Calculated properties

## Ru(0001)-p(2×2)-O (θ = 1/4, hcp sites), N atom (bonded to 3 Si) of intact adsorbed trisilylamine, θ = 0.99 nm⁻²
r2SCAN+rVV10 results
remark: at best metastable, as a reacted form is lower
shortest N–Si bond length: 1.74 Å
N-Si bond length (max): 1.78 Å
height relative to the topmost heavy atom of the surface before adsorption: 1.9 Å

## gaseous GaCl2(dmae)⁺, doublet, cation of: dichloro(2-dimethylaminoethoxo)gallium
ωB97X-D3(BJ) results
shortest Ga–Cl bond length (central atom to ligand): 2.093 Å
longest Ga–Cl distance from the central atom to a ligand: 2.106 Å
interatomic distance d(Ga-O): 2.053 Å
interatomic distance d(Ga-N): 2.021 Å
Cl-Ga-Cl bond angle: 131 degrees
smallest Cl–Ga–N bond angle: 108 degrees

## reaction AlH3(N(CH3)3)* → AlH2(N(CH3)3)* + H* on Al/Sc-terminated Al3Sc(111) precovered with 6.9 Cl per nm², 1.16 nm² surface supercell
harmonic transition-state theory on rev-vdW-DF2 results
remark: this method missed its lab check on clean surfaces' barriers; may be too fast, as any rise to the separated fragments isn't counted
log10(sr) at 300 °C, with sr the reactive sticking coefficient without blocking by the layer: 0.0

## dissociative electron ionisation of an isolated LaI2 molecule giving neutral LaI, I⁺ and 2 outgoing electrons
B2GP-PLYP-D3(BJ)//ωB97X-D3(BJ) results
remark: not checked against measurements; includes a large, rough spin-orbit shift; a ground state's spin is unsure
thermochemical threshold at 0 K: 14.24 eV

## clean (001) face of TiSi2 in the C54 structure, Cl atom (bonded to Ti of the surface; one of 3 alike) of reacted Si2Cl6 (split into Cl2Si2 (on Si and Ti), 3 × Cl (on Ti) and Cl (on Si and Ti)), θ = 0.64 nm⁻²
PBEsol ΔSCF on r2SCAN+rVV10 geometries results
remark: its lab check passed, but had no case like this; the thin slab distorts; the surface is metastable, as it has a lower form; other products may be lower
BE(Cl 2p3/2) relative to the Fermi edge with single-line experimental calibration: 197.88 eV

## amorphous InGaZnO4 (a-InGaZnO4), O atom (bonded to 2 In and 1 Zn at 1.87 to 2.05 Å), quenched sample no. 5, free of defects
DFT-r2SCAN results
remark: such values missed their lab check; a learned potential made the glass
¹⁷O QCC (C_Q): 4.87 MHz
η (EFG): 0.68

## Ru/o-Hf0.5Zr0.5O2/Ru stack in short circuit ((111)-oriented Pca2_1 film, (0001)-oriented metal), 6 cation planes thick, ordered alloy, hcp Ru strained to fit the film, abrupt single-domain model, polarization counted from cubic fluorite, with La in place of all the outermost cations and 1/2 O removed for each outermost cation at its top interface, at the bottom electrode
PBEsol on r2SCAN+rVV10 geometries results
remark: the same calculation in r2SCAN+rVV10 missed its lab check; includes any change in the interface's bonding
change in electron Schottky barrier height on polarization reversal (P away from minus toward the electrode): -0.19 eV

## the reaction WO(Cp)* → W(Cp)* + O* on W(110)
harmonic transition-state theory on rev-vdW-DF2 results
remark: this method missed its lab check on barriers; the barrier may be too low, as DFT didn't follow the whole path
log10 of the forward rate constant in s⁻¹ at 200 °C: 3.9
log10 of the forward rate constant in s⁻¹ at 300 °C: 5.6
log10 of the forward rate constant in s⁻¹ at 400 °C: 6.7
300 °C reverse rate constant per site at unit coverages, log10(k/s⁻¹): 4.1

## bare Cu(111), Mo atom (in Cl2Mo; bonded to 2 Cl, and to 4 Cu of the surface) of the adsorbed product of the step MoCl3* → MoCl2* + Cl* (earlier: MoCl5 dissociates at its bond to Cl, then the fragment gives Cl to the face), coverage 1.14 per nm²
RPBE ΔSCF on r2SCAN+rVV10 geometries results
remark: its lab check passed, but had no case like this; its calibration, in a metal, may not carry over; the product may have lower forms; about the mean of a spin-split line; less sure for a transition metal in a compound
BE(Mo 3d5/2) relative to the Fermi edge with single-line experimental calibration: 227.59 eV

## RhAl [Pm-3m], free-standing 0.63 nm thick (110) film, 3 atomic layers, with 8 F atoms/nm² adsorbed in an ordered layer on the top face, 300 K, current along [001]
RPBE on rescaled r2SCAN geometries results
remark: not checked against measurements
G_ball/W: 5.13 G₀/nm
ballistic conductance per unit cross-sectional area: 0.621 ×10¹⁵ S/m²
(G_bal/A)/(G_bal/A)_bulk: 1.30
CRTA conductivity divided by the bulk value at identical τ: 0.993
ballistic conductance normalized to the clean-film value in the same crystallographic direction: 0.782

## SiO2(101) (α-cristobalite, 4.9 F nm⁻²), intact adsorbed HfCl4, θ = 0.61 nm⁻²
r2SCAN on r2SCAN+rVV10 geometries results
E_vac(with adsorbate) − E_vac(without adsorbate): 0.25 eV

## Si-terminated MnP-type NiSi(001) with one adsorbed C atom per cell, cut with its top layer 0.59 Å above the next (Ni) layer, 103 Å² surface cell
PBEsol + Boltzmann transport results
remark: the same calculation in r2SCAN missed its lab check on pure metals; the bare face reconstructs in this cell
diffusivity of surface scattering, 1 - p (0 if perfectly specular): 0.638
Δρ·d per surface, thick-film limit, averaged over current directions: 11.07 μΩ cm nm
dρ/d(1/t) per surface in the thick-film limit, J ∥ [010]: 14.53 μΩ cm nm
dρ/d(1/t) per surface in the thick-film limit, J ∥ [100]: 7.61 μΩ cm nm
per-defect diffuse scattering cross section: 22.3 Å²
Δ(ρd) at 1 defect/nm², relative to the clean surface: 3.87 μΩ cm nm

## adsorbed CH2CHCCH on the Mo–Si-terminated t-MoSi2(110) surface (t = tetragonal)
rev-vdW-DF2 results
ΔE_ZPE,ads: 0.11 eV
net Bader charge of the adsorbate: -1.83 e
ΔΦ (after minus before adsorption) at one adsorbate per 1.25 nm²: -0.17 eV
largest harmonic frequency of the adsorbed species: 3107 cm^-1

## gas-phase reaction SiH3(OiPr) → SiH4 + Me2CO
PBE0-D3(BJ) results
remark: not checked against measurements
ΔH^‡(298 K), single step: 265.9 kJ mol⁻¹
entropy change from reactants to transition state at 298 K and 1 bar, one step: -18 J/(mol K)

## V_S near the a-Al2O3/1L-MoS2 interface, 1.5 Å into the monolayer MoS2 from interface 2, at a site bonded to 3 Mo, Fermi level at the VBM of monolayer MoS2, against orthorhombic S8
HISS results
remark: one site in one model; not checked against measurements
E^f (q = +1): 3.06 eV
E^f (q = 0): 3.18 eV
E^f (q = -2): 6.39 eV

## amorphous In-Ga-Zn oxide (In:Ga:Zn = 2:1:2), In atom (neighbours O at 2.08, 2.11, 2.12 and 2.18 Å; H at 2.04 Å; nearest metal Zn at 2.97 Å; 2.04 Å from the defect) at interstitial H (charge 0; as H on metal; nearest metals Zn at 1.7 Å, In at 2.0 Å, Zn at 3.1 Å, In at 3.2 Å and Ga at 3.3 Å)
LAK on r2SCAN geometries results
remark: a learned potential made the glass; the structure isn't a minimum in HSE06; this form is never the stable one in HSE06
l = 0 component of the spin population in the atom's PAW augmentation sphere: -0.004 electrons
on-site p spin magnetisation within the PAW radius: 0.005 electrons
nd↑ − nd↓ in the atom's PAW sphere: 0.014 electrons